Task: estimate the r²SCAN result for the (101) surface of Sc3Cu2Al (space group P4/mmm) (9.2 Å film).
Answer: WF 3.59 eV

Q: What does HSE give for an ultrathin sheet of Cd1 Cl2 S1 Sn1 (space group #63) (layer number N = 1) (remark: doubtful: it includes the strain energy of another functional's geometry)?
A: The ΔE$_{f}$ is -0.91 eV per atom.

Q: What does TM give for Ba replacing Sr in Sr$_{2}$CaAl$_{9}$ (space group R$\bar{3}$m) (1 of 8 replaced) (remark: doubtful: it includes the strain energy of another functional's geometry)?
A: The energy of substitution is 0.22 eV.

Task: estimate the HLE16 result for a (100)-oriented surface of Cs$_{2}$TlSb (space group Imm2) (film 13.8 angstroms in thickness).
Answer: VBM depth below vacuum 2.20 eV

Task: estimate the GGA-PBEsol result for a neutral Au monovacancy (site 2 of 4) in PdAu$_{7}$Ag$_{4}$ (space group P$\bar{1}$) (24-atom supercell).
Answer: DOS within ~0.4 eV of E$_{F}$ 0.295 states/eV per atom

Task: estimate the r²SCAN result for Nb substituting for Hf in HfZrN2 (space group P-6m2) (1 in 9).
Answer: DOS within ~0.4 eV of E$_{F}$ 0.260 states/eV per atom

Task: estimate the SevenNet-0 (machine-learned potential) result for TlMnSbI$_{6}$ (space group P312).
Answer: VRH shear modulus G 4.00 GPa, E$_{Hill}$ 10.85 GPa, elastic stiffness coefficient c$_{11}$ 22.38 GPa, elastic stiffness coefficient c$_{12}$ 12.64 GPa, elastic stiffness coefficient c$_{13}$ 9.19 GPa and elastic stiffness coefficient c$_{33}$ 12.56 GPa

Task: estimate the r²SCAN result for a neutral Rh-on-W antisite (site 1 of 2) in WIrRh2 (space group Amm2) (32-atom cell).
Answer: DOS within ~0.4 eV of E$_{F}$ 0.793 states/eV per atom

Q: What does PBEsol+DMFT give for Nb4VC2N3 (space group P3m1)?
A: The largest local d moment surviving at long times in the paramagnet is 0.216 μB and the instantaneous d-shell moment (maximum over sites) is 1.744 μB.

Task: estimate the mBEEF result for a (10$\bar{1}$0)-oriented surface of AlNbC$_{2}$ (space group R$\bar{3}$m) (film 9.0 angstroms in thickness).
Answer: computed band gap E$_{g}$ 0.00 eV

Q: What does r²SCAN give for Y$_{2}$ScN$_{3}$ (space group Cmc2$_{1}$)?
A: The computed largest gap near E$_{F}$ is 1.305 eV and the computed gap between the highest occupied and lowest unoccupied levels is 1.305 eV.

Task: estimate the r2SCAN+SOC result for Se substituting for P in MgPt5P (space group P4/mmm) (1 in 4).
Answer: DOS within ~0.4 eV of E$_{F}$ 0.378 states/eV per atom